Computed values

* H2O2 on acac-precovered Ir(111) (3.1 acac/nm²), 1.61 nm² cell, acac: acetylacetonate: optB88-vdW//rev-vdW-DF2 (remark: the same calculation in rev-vdW-DF2 missed its lab check on clean surfaces; the layer has a lower arrangement that the search missed; the search may have missed a lower arrangement of the layer; the clean surface's cell may differ in width; it binds differently on the clean surface) change in adsorption energy relative to the clean surface (positive = weaker binding) 0.15 eV
* chd adsorbed on Mo(110) precovered with 2.3 (Cp) per nm², 1.75 nm² cell, chd: 1,3-cyclohexadiene: r2SCAN+rVV10//rev-vdW-DF2 (remark: the same calculation in rev-vdW-DF2 missed its lab check on clean surfaces; the clean surface's cell may differ in width) change in adsorption energy relative to the clean surface (positive = weaker binding) 0.56 eV
* CHOH adsorbed on Rh(211) precovered with 9.4 CO per nm², 1.07 nm² cell: r2SCAN+rVV10//rev-vdW-DF2 (remark: the same calculation in rev-vdW-DF2 missed its lab check on clean surfaces; an adsorbed state may be short-lived; the slab's lower magnetic state isn't used) change in adsorption energy relative to the clean surface (positive = weaker binding) 0.45 eV
* Sc(acac)3 adsorbed on Al/Sc-terminated Al3Sc(111) precovered with 15.3 Al per nm², 2.03 nm² cell, acac: acetylacetonate: rev-vdW-DF2 (remark: this method missed its lab check on clean surfaces; the surface itself rearranges; an adsorbed state may be short-lived; it binds differently on the clean surface) change in adsorption energy relative to the clean surface (positive = weaker binding) 0.83 eV
* CH2 adsorbed on Ru(0001) precovered with 1.3 dmpd per nm², 1.59 nm² cell, dmpd: 2,4-dimethylpentadienyl: r2SCAN+rVV10//rev-vdW-DF2 (remark: the same calculation in rev-vdW-DF2 missed its lab check on clean surfaces; the clean surface's cell may differ in width) change in adsorption energy relative to the clean surface (positive = weaker binding) 0.06 eV
* atomic I on tetragonal-phase MoSi2(112), Si termination, precovered by 2.4 (CH3)3CN groups per nm², 1.65 nm² cell: optB88-vdW//rev-vdW-DF2 (remark: the same calculation in rev-vdW-DF2 missed its lab check on clean surfaces; the clean surface's cell may differ in width) change in adsorption energy relative to the clean surface (positive = weaker binding) 0.16 eV
* atomic H adsorbed on Si-terminated CoSi2(111) precovered with 2.7 Me-amd per nm², 1.49 nm² cell, Me-amd: N,N'-dimethylacetamidinate: RPBE//rev-vdW-DF2 (remark: the same calculation in rev-vdW-DF2 missed its lab check on clean surfaces; the layer rearranges into a lower form than its reference; the clean surface's cell may differ in width) change in adsorption energy relative to the clean surface (positive = weaker binding) 0.12 eV
* MoO2Br on Si-terminated Mo3Si(110) with 17.7 preadsorbed Si atoms per nm², 1.35 nm² cell: optB88-vdW//rev-vdW-DF2 (remark: the same calculation in rev-vdW-DF2 missed its lab check on clean surfaces; the surface itself rearranges; the search may have missed a lower arrangement of the layer; the clean surface was searched harder than the layer) change in adsorption energy relative to the clean surface (positive = weaker binding) 0.51 eV
* SiCl4* on Co/Si-terminated CoSi(100) precovered with 6.8 Cl*/nm², 1.17 nm² cell: rev-vdW-DF2 (remark: this method missed its lab check on clean surfaces; it binds differently on the clean surface) change in adsorption energy relative to the clean surface (positive = weaker binding) 0.27 eV
* Ru(Me-amd)2(CO)2 adsorbed on Al-terminated RuAl(100) precovered with 4.3 C2H5 per nm², 1.61 nm² cell, Me-amd: N,N'-dimethylacetamidinate: optB88-vdW//rev-vdW-DF2 (remark: the same calculation in rev-vdW-DF2 missed its lab check on clean surfaces; it binds differently on the clean surface) change in adsorption energy relative to the clean surface (positive = weaker binding) 1.15 eV
* Nb(CH3)3Cl2 adsorbed on I-precovered (5.2 nm⁻²) Si-terminated NbSi2(10-12), 1.53 nm² cell: optB88-vdW//rev-vdW-DF2 (remark: the same calculation in rev-vdW-DF2 missed its lab check on clean surfaces; it binds differently on the clean surface) change in adsorption energy relative to the clean surface (positive = weaker binding) 0.74 eV
* Ni(CO)4 adsorbed on Ni-terminated δ-Ni2Si(100) (axes b < a < c) precovered with 4.8 I per nm², 1.05 nm² cell: RPBE//rev-vdW-DF2 (remark: the same calculation in rev-vdW-DF2 missed its lab check on clean surfaces; the layer rearranges into a higher form than its reference, and a lower one may exist; it may split as it lands; an adsorbed state may be short-lived) change in adsorption energy relative to the clean surface (positive = weaker binding) 1.32 eV